a fit to the RPA's screening (on r²SCAN's bands) gives matlockite (PbClF) (No. 129) an inverse range of the screening of 1.29 Å⁻¹. a fit to the RPA's screening (on r²SCAN's bands) predicts that OI-HfO2 has an inverse range of the screening of 1.50 Å⁻¹. a fit to the RPA's screening (on r²SCAN's bands) predicts that Tl2Ge2Se5 (No. 15) has an inverse range of the screening of 1.16 Å⁻¹. a fit to the RPA's screening (on r²SCAN's bands) gives sinoite (Si2ON2) an inverse range of the screening of 1.39 Å⁻¹. a fit to the RPA's screening (on r²SCAN's bands) gives Mg3SeS2 (P-3m1) an inverse range of the screening of 1.26 Å⁻¹. a fit to the RPA's screening (on r²SCAN's bands) gives pyrochlore Sc2Si2O7 (Fd-3m) an inverse range of the screening of 1.52 Å⁻¹. a fit to the RPA's screening (on r²SCAN's bands) gives GaSiO3 (No. 162) an inverse range of the screening of 1.40 Å⁻¹. a fit to the RPA's screening (on r²SCAN's bands) predicts that calcite-type ScBO3 has an inverse range of the screening of 1.48 Å⁻¹. a fit to the RPA's screening (on r²SCAN's bands) predicts that Sr2SiS4 (No. 4) has an inverse range of the screening of 1.27 Å⁻¹. a fit to the RPA's screening (on r²SCAN's bands) predicts that GaAl3O6 (R-3) has an inverse range of the screening of 1.50 Å⁻¹. a fit to the RPA's screening (on r²SCAN's bands) predicts that ordered W0.875Mo0.125Se2 (No. 187) has an inverse range of the screening of 1.34 Å⁻¹. a fit to the RPA's screening (on r²SCAN's bands) gives ordered Mg0.5Cd0.5Te0.75Se0.25 (No. 5) an inverse range of the screening of 1.12 Å⁻¹.